Simulation summary

Formula & Symmetry & System & Functional & Remark & Result \\
\hline
monoclinic HfO2 & P21/c & In on Hf's site next to a vacancy of O, in its lowest form at each charge & DD-r2SCAN & not checked against measurements & relaxation volume in charge state +1 with the Fermi level at the valence band maximum 1.2 Å³; trace of the relaxation volume tensor for q = +1, E$_{F}$ at the CBM 2.5 Å³; change in formation energy per unit tensile biaxial strain in the (001) plane for charge state +1 with the Fermi level at the valence band maximum 3 meV/%; ∂E$_{form}$/∂ε for [100] uniaxial loading with free lateral relaxation, tensile strain positive, charge +1, Fermi energy at the VBM 11 meV/% \\
ZrHfO$_{4}$ & Pc & W-vacancy pair (W$_\text{Hf}$–V$_\text{O}$), chemically ordered alloy, most stable configuration at every charge state & r²SCAN & the spin is unsure; not checked against measurements & relaxation volume in charge state +2 with the Fermi level at the valence band maximum -5.4 Å³; trace of the relaxation volume tensor for q = +2, E$_{F}$ at the CBM -1.2 Å³; change in formation energy per unit tensile biaxial strain in the (001) plane for charge state +2 with the Fermi level at the valence band maximum 35 meV/%; ∂E$_{form}$/∂ε for [100] uniaxial loading with free lateral relaxation, tensile strain positive, charge +2, Fermi energy at the VBM -34 meV/% \\
rutile GeO$_{2}$ & - & Pd incorporated on the Ge sublattice, ground-state structure at each charge state q & DD-r2SCAN & not checked against measurements & V$_{rel}$ (q = 0) 3.6 Å³; strain derivative of the formation energy in charge state 0 under tensile biaxial strain in the (001) plane -40 meV/%; formation energy change per unit tensile strain under [100] uniaxial stress, defect charge 0 -10 meV/% \\
zinc-blende ZnS & F-43m & interstitial Au, in the lowest form on its migration path & r²SCAN & not checked against measurements & relaxation volume in charge state +1 with the Fermi level at the valence band maximum 29.5 Å³; trace of the relaxation volume tensor for q = +1, E$_{F}$ at the CBM 38.9 Å³ \\